1. MgRhNiIn (F-43m), (110) surface, 6.6 Å film: LDA (remark: doubtful: it includes the strain energy of another functional's geometry) γ_surf 1.5 J m⁻²
2. Hf6Fe5Co(0 0 1) surface (Immm), t_film = 6.6 Å: r2SCAN (remark: doubtful) γ_surf 2.2 J m⁻²
3. InTaO4(1 0 0) surface (Cmmm), t_film = 10.1 Å: r2SCAN γ_surf 2.5 J m⁻²
4. RhSn2(1 0 1) surface (I4/mcm), t_film = 10.6 Å: r2SCAN γ_surf 0.9 J m⁻²
5. ScAl2(11-20) surface (P6/mmm), t_film = 13.4 Å: r2SCAN γ_surf 1.4 J m⁻²
6. MgCo4Ge6(0 0 1) surface (I-42m), t_film = 8.6 Å: SevenNet-l3i5 (machine-learned potential) γ_surf 0.9 J m⁻²
7. Sc3Ru2PdIn3(10-10) surface (P-62m), t_film = 19.8 Å: HSE06 (remark: doubtful: it includes the strain energy of another functional's geometry) γ_surf 1.4 J m⁻²
8. YbAuIn2(0 0 1) surface (Cmcm), t_film = 7.5 Å: r2SCAN (remark: doubtful: it includes the strain energy of another functional's geometry) γ_surf 1.0 J m⁻²
9. AlSn4 (Ccce), (001) surface, 9.9 Å film: SevenNet-0 (machine-learned potential) γ_surf 0.3 J m⁻²
10. Hf2Se3(0 1 0) surface (P2_1/m), t_film = 7.3 Å: HSE06 (remark: doubtful: it includes the strain energy of another functional's geometry) γ_surf 0.7 J m⁻²
11. Ga2Sn2Bi(1 0 0) surface (P4/mbm), t_film = 12.8 Å: r2SCAN+SOC (remark: doubtful: it includes the strain energy of another functional's geometry) γ_surf 0.4 J m⁻²
12. Zr2In(1 0 0) surface (C2/m), t_film = 11.5 Å: MACE-MPA-0 (machine-learned potential) γ_surf 1.3 J m⁻²